α-cristobalite SiO2(101) with 4.9 single silanols per nm², Ta atom (in C8H23N4Ta; bonded to 4 N, and to O of the surface) of the adsorbed product of the step O-Ta(NMe2)4* + H → O-Ta(NMe2)3(NMeCH2)* + H2 (earlier: Ta(NMe2)5 binds at O-H and loses NMe2 as HNMe2), coverage 0.61 per nm²; r2SCAN on r2SCAN+rVV10 geometries (remark: the product may have lower forms); Bader charge of Ta (ground state): 2.53 e; Bader charge of Ta (with the core hole, counting its charge): 2.23 e; local spin moment of Ta (ground state): 0.28 μB; local spin moment of Ta (with the core hole): 0.64 μB; adsorbate's gain of Bader electrons with the core hole (which overstates the charge transfer): 0.17
Ta atom inserted into amorphous Mo2C, atom relaxed after insertion at the largest voids, unweighted mean over sites; DFT-r2SCAN (remark: a learned potential made the glass); Bader charge of Ta (at rest): 1.17 e; Bader volume of Ta (at rest): 13.5 Å³; magnetic moment of Ta (at rest): 0 μB; distance from Ta to its nearest atom (at rest): 2.15 Å
2H-WSe2 (P63/mmc), O on Se's site next to Ta on W's site, 2H polytype, at the measured lattice, charge -1, atom: Ta with 1 O at 2.08 Å and 5 Se at 2.56 to 2.57 Å, part of the defect; DFT-r2SCAN; Bader charge of Ta (ground state): 1.69 e
trigonal Nb2N (diniobium nitride) (No. 162), Ta_Nb; DFT-r2SCAN; Bader charge of Ta: 0.87 e; magnetic moment of Ta: 0 μB; relaxation volume: -0.3 Å³; shortest Ta-N distance: 2.15 Å
adsorbate-free Ta(110), surface Ta atom (bonded to 10 Ta, and to O of the adsorbate; 0.1 Å above the adsorbate-free surface's top heavy atom; one of 7 alike) beside reacted RuO4 (split into ORu (on Ta) and 3 × O (on Ta)), adsorption density 0.81 nm⁻²; r2SCAN on r2SCAN+rVV10 geometries (remark: other products may be lower); Bader charge of Ta (ground state): 0.32 e; Bader charge of Ta (with the core hole, counting its charge): -0.35 e; range of the initial-state Ta 4f7/2 shifts over the like atoms (highest less lowest): 0.13 eV
ZrB2 (P6/mmm), interstitial Ta; DFT-r2SCAN; Bader charge of Ta: 1.09 e; magnetic moment of Ta: 0 μB; relaxation volume: 31.1 Å³; shortest Ta-B distance: 2.03 Å
Ta atom inserted into amorphous SiO2, q = 0, ensemble mean over amorphous models, lowest-energy site in each; DFT-r2SCAN (remark: a learned potential made the glass); Bader charge of Ta: 1.97 e; net spin moment: 1 μB